Simulation summary

With DFT (PBEsol), we obtain for neutral Si_{Ge} in GeSi2O6 (No. 5) (cell size N_atoms = 36) a mean outward shift of the defect site's first shell of neighbours of -0.121 Å and a largest shift of a host atom of 0.146 Å. With PBE+D3(BJ), we obtain for a neutral Se vacancy in WTaS2Se2 (P-6m2) (24-atom cell) a mean outward shift of the defect site's first shell of neighbours of -0.101 Å and a largest shift of a host atom of 0.133 Å.